compound & space group & system & functional & result \\
\hline
AuAg & Fd-3m & - & r2SCAN & D(E) averaged from about 0.4 eV below to about 0.4 eV above E_F 0.296 states/eV per atom \\
monoclinic RuCu3Al8 & C2 & - & PBEsol & D(E) averaged from about 0.4 eV below to about 0.4 eV above E_F 0.392 states/eV per atom \\
tetragonal Co4Hf4Si7 & I4/mmm & -3% isotropic strain within the (001) plane & r2SCAN & D(E) averaged from about 0.4 eV below to about 0.4 eV above E_F 0.416 states/eV per atom; E(ε) − E(0) 39.38 meV atom⁻¹; average in-plane stress (tensile positive) -16.09 GPa \\
tetragonal Fe9PtNi2 & P4/mmm & - & r2SCAN+rVV10 & D(E) averaged from about 0.4 eV below to about 0.4 eV above E_F 0.656 states/eV per atom; spin polarisation in the vicinity of the Fermi level -60.43 %; largest local magnetic moment (spin contribution) 2.977 μB \\